First-principles data

1. Ag2Al in P2/m, #10: DFT (r2SCAN) mean density of states in a window of roughly ±0.4 eV centred on E_F 0.249 states/eV per atom
2. Ti3MnRh2 in P4/mmm, #123: DFT (r2SCAN) mean density of states in a window of roughly ±0.4 eV centred on E_F 0.704 states/eV per atom
3. Sc5Co2Au in Fmmm, #69, Ni atom occupying an Au lattice site, 1 of 4 replaced: hybrid DFT (HSE06) mean density of states in a window of roughly ±0.4 eV centred on E_F 0.652 states/eV per atom
4. PdF2 in Pa-3, #205: r²SCAN+rVV10 mean density of states in a window of roughly ±0.4 eV centred on E_F 0.734 states/eV per atom
5. Ti4MoAl3 in Cm, #8: r²SCAN+D3(BJ)-ATM mean density of states in a window of roughly ±0.4 eV centred on E_F 0.767 states/eV per atom
6. Pt2GeSi in Pmc21, neutral Si vacancy (site 1 of 2), 32-atom cell: HISS mean density of states in a window of roughly ±0.4 eV centred on E_F 0.187 states/eV per atom
7. TiAl3 in I4/mmm, #139, Pt atom occupying an Al lattice site (site 4 of 5), 4.17% Pt doping: DFT-PBEsol mean density of states in a window of roughly ±0.4 eV centred on E_F 0.468 states/eV per atom
8. SrMo6PS7 in P1, #1, pair in the middle configuration: r²SCAN+D3(BJ)+SOC (remark: doubtful: the cells may differ in a second way, such as a distortion that only some of them made, so their differences needn't come from the stated change) mean density of states in a window of roughly ±0.4 eV centred on E_F 0.437 states/eV per atom
9. NiSi2 in I4/mmm, #139, neutral Ni vacancy, 24-atom supercell at -0.75% (001) epitaxial strain: DFT-PBEsol mean density of states in a window of roughly ±0.4 eV centred on E_F 0.286 states/eV per atom
10. SrCa2YPt in P4/mmm, #123, neutral Ca vacancy (site 2 of 2), 30-atom host supercell: r²SCAN+D3(BJ)-ATM mean density of states in a window of roughly ±0.4 eV centred on E_F 0.830 states/eV per atom
11. Y5Sc3 in P4mm, neutral Sc vacancy (next to 4 Sc and 8 Y), 32-atom cell: DFT (r2SCAN) mean density of states in a window of roughly ±0.4 eV centred on E_F 1.733 states/eV per atom
12. Mg2VRh5B2 in P4/mbm, #127, Ta atom occupying a vanadium lattice site, 1 of 4 replaced: DFT (r2SCAN) mean density of states in a window of roughly ±0.4 eV centred on E_F 0.330 states/eV per atom, spin polarization around the Fermi energy 31.59 %, total magnetic moment per cell 2.423 μB, highest spin magnetic moment among all atomic sites 1.099 μB
13. TaSnPtS6, neutral S vacancy (next to 1 Pt and 2 Sn) in a sheet, 27-atom host supercell: TM mean density of states in a window of roughly ±0.4 eV centred on E_F 0.254 states/eV per atom
14. InAlTe3 in R3m, #160: DFT (LDA) (remark: doubtful: the result may have an error that comes from the set-up or the analysis) mean density of states in a window of roughly ±0.4 eV centred on E_F 0.367 states/eV per atom
15. Ti2TaRh3 in P4/mmm, #123, neutral Ta-on-Rh antisite (next to 4 Rh, 4 Ta and 4 Ti), 24-atom host supercell: vdW-DF3-opt2 mean density of states in a window of roughly ±0.4 eV centred on E_F 0.975 states/eV per atom
16. Sn5Ge4Si3 in Cm, #8, neutral Si-on-Sn antisite (next to 1 Ge, 1 Si and 2 Sn), 36-atom host supercell: DFT (r2SCAN) mean density of states in a window of roughly ±0.4 eV centred on E_F 0.098 states/eV per atom
17. TlSe-type InGaSe2, neutral Ga-on-Se antisite, 32-atom host supercell: DFT (r2SCAN) mean density of states in a window of roughly ±0.4 eV centred on E_F 0.110 states/eV per atom
18. PtPd3Te8 in P-3m1: DFT (r2SCAN) mean density of states in a window of roughly ±0.4 eV centred on E_F 0.427 states/eV per atom
19. Pt3Al in P4/mbm, #127, Na atom occupying a Pt lattice site (site 3 of 3), 1 of 24 replaced: DFT-PBEsol mean density of states in a window of roughly ±0.4 eV centred on E_F 0.488 states/eV per atom
20. Nb2WAlC2 in P3m1, #156, neutral W vacancy (6-fold site), 48-atom host supercell: r²SCAN+SOC mean density of states in a window of roughly ±0.4 eV centred on E_F 0.335 states/eV per atom
21. L10 VIr: AM05 mean density of states in a window of roughly ±0.4 eV centred on E_F 1.084 states/eV per atom
22. YNi2Al3 in P6/mmm, neutral Y vacancy (6-fold site), 36-atom cell: DFT-PBEsol mean density of states in a window of roughly ±0.4 eV centred on E_F 0.460 states/eV per atom
23. Pt7Cu in Fm-3m, #225, Mg atom occupying a Cu lattice site, 1 of 4 replaced: LDA+SOC mean density of states in a window of roughly ±0.4 eV centred on E_F 1.018 states/eV per atom
24. Ti2O3 in Immm, #71, N atom occupying an O lattice site (site 1 of 2), 1 of 27 replaced: r²SCAN+D3(BJ) mean density of states in a window of roughly ±0.4 eV centred on E_F 0.480 states/eV per atom